compound & theory & remark & result \\
\hline
TiAl$_{3}$(001) (I4/mmm) deposited on ZnTe(100) (F$\bar{4}$3m) & r2SCAN+rVV10 & this method failed a lab check: work of separation & work of separation 1.68 J/m² \\
Fm-3m Au(111) on P63/mmc Nb2GaC(0001), fit 2 & r2SCAN+rVV10 & - & work of separation 3.87 J/m²; shortest distance across 2.69 Å; contact potential 0.614 eV \\
I4/mmm Bi2O2Se(101) on Pnnm InS(010) & r2SCAN+rVV10 & - & work of separation 0.261 J/m²; shortest distance across 3.17 Å; interface dipole -0.519 eV \\
Cs$_{2}$ZrCl$_{6}$(111) (Fm$\bar{3}$m)/RbLaO$_{2}$(0001) (R$\bar{3}$m) heterojunction & r2SCAN+rVV10 with HSE06 band edges & - & valence offset (film less substrate) -3.76 eV; conduction offset (film less substrate) -3.58 eV \\
F-43m CdS(110) on F-43m BN(110) & r2SCAN+rVV10 with HSE06 band edges & - & valence offset (film less substrate) 0.785 eV; conduction offset (film less substrate) -2.90 eV \\
SiO$_{2}$/HfO$_{2}$ (amorphous, oxide dipole layer with Al/Lu = 75/25) & DFT (r2SCAN) & a learned potential made the glass & threshold shift -0.041 V; added thickness 2.08 Å; energy per cation from its crystalline oxide 0.330 eV \\
Ti(10$\bar{1}$0) (P6$_{3}$/mmc) deposited on Y$_{3}$TaO$_{7}$(110) (C222$_{1}$) & r2SCAN+rVV10 & - & shortest distance across 1.93 Å; interface dipole 0.633 eV \\
SnS/BiTeBr van der Waals heterostructure & r2SCAN+rVV10 & unreliable, as it has next to no gap & binding energy 13.0 meV/Å²; spacing 3.35 Å; interface dipole -0.142 eV \\
a-Ga$_{2}$O$_{3}$/GaN gate stack & dielectric-dependent PBE0 & a learned potential made the glass & computed insulator gap 4.69 eV \\
CaTe(100) (Fm$\bar{3}$m) deposited on CuGaS$_{2}$(110) (I$\bar{4}$2d) & r2SCAN+rVV10 & - & work of separation 0.432 J/m²; shortest distance across 2.72 Å; interface dipole -1.08 eV \\
CuAu$_{3}$(100) (Pm$\bar{3}$m) deposited on TiN(100) (Fm$\bar{3}$m) & r2SCAN+rVV10 & - & work of separation 1.69 J/m²; shortest distance across 1.96 Å; contact potential 2.15 eV \\
W$_{5}$Si$_{3}$(110) (I4/mcm) deposited on WC(11$\bar{2}$0) (P$\bar{6}$m2) & r2SCAN+rVV10 & - & work of separation 4.73 J/m²; shortest distance across 2.11 Å; contact potential -0.211 eV \\